First-principles data

tungsten titanium carbide (WTi₃C₄) in R3̄m, B replacing C (next to 6 Ti), 6.25% B doping | PBEsol | density of states within about 0.4 eV of the Fermi energy 0.290 states/eV per atom
manganese sulfide (MnS₂) in Pa3̄, Fe replacing Mn, 25% Fe doping | WC | density of states within about 0.4 eV of the Fermi energy 0.520 states/eV per atom | spin polarization around the Fermi energy -86.60 % | net magnetic moment of the simulation cell (spin only) 3.012 μB | highest spin magnetic moment among all atomic sites 1.158 μB
intermetallic RuCuAl₄ in R3̄m | LDA | density of states within about 0.4 eV of the Fermi energy 0.389 states/eV per atom
hafnium titanium iridium silicide (HfTiIr₂Si₄) in Pm, Zn replacing Si (site 4 of 4), 6.25% Zn-doped, at a (001) biaxial strain of +2% (ordered structure's axes) | optB88-vdW | density of states within about 0.4 eV of the Fermi energy 0.513 states/eV per atom
C54 TiSi₂ in Fddd, Ga replacing Si, 25% Ga doping | PBEsol | density of states within about 0.4 eV of the Fermi energy 0.518 states/eV per atom
yttrium scandium boride (YSc₃B₈) in P6/mmm, neutral vacant B site (site 2 of 2), calculated in a cell of 24 atoms | rev-vdW-DF2 | density of states within about 0.4 eV of the Fermi energy 0.338 states/eV per atom
KHg2 in Imma, neutral K vacancy, 24-atom cell | r2SCAN | density of states within about 0.4 eV of the Fermi energy 0.452 states/eV per atom
iron arsenide (Fe₂As) in P6̄2m | r2SCAN | density of states within about 0.4 eV of the Fermi energy 0.867 states/eV per atom | spin polarization around the Fermi energy -50.32 % | highest spin magnetic moment among all atomic sites 2.805 μB [observed: Fe2As (Cu2Sb type, P4/nmm): ordered moment = 2.05 μB (for Fe, M(II) site)]
NaGa4 in I4/mmm, Zr substituting for Na, 1 in 5 | PBE | density of states within about 0.4 eV of the Fermi energy 0.268 states/eV per atom
platinum selenide (PtSe) in P4₂/mmc | LDA | density of states within about 0.4 eV of the Fermi energy 0.371 states/eV per atom
CrVP₂Se₈ in P1, neutral Cr-on-P antisite, calculated in a cell of 36 atoms | rVV10 (remark: doubtful: it relaxed to a cell whose proportions differ from the given one's by over 8%) | density of states within about 0.4 eV of the Fermi energy 0.370 states/eV per atom | spin polarization around the Fermi energy 72.14 % | net magnetic moment of the simulation cell (spin only) 15.79 μB | highest spin magnetic moment among all atomic sites 2.734 μB
tantalum tungsten carbide (TaW₃C₄) in Pmm2 | PBE | density of states within about 0.4 eV of the Fermi energy 0.338 states/eV per atom
ordered CuSe₀.₅Te₀.₅ in Pmm2, neutral Se self-interstitial, calculated in a cell of 32 atoms | r2SCAN | density of states within about 0.4 eV of the Fermi energy 0.353 states/eV per atom
intermetallic Ti₂TaRu₃ in P4/mmm, neutral Ta-on-Ti antisite, calculated in a cell of 24 atoms | PBE | density of states within about 0.4 eV of the Fermi energy 0.625 states/eV per atom
VTiGe₂Si₂ in F222, neutral vacant Ge site, calculated in a cell of 36 atoms | r2SCAN+rVV10+SOC | density of states within about 0.4 eV of the Fermi energy 0.407 states/eV per atom
intermetallic HfZr₂Ni₃Al₃ in Amm2 | LDA | density of states within about 0.4 eV of the Fermi energy 0.542 states/eV per atom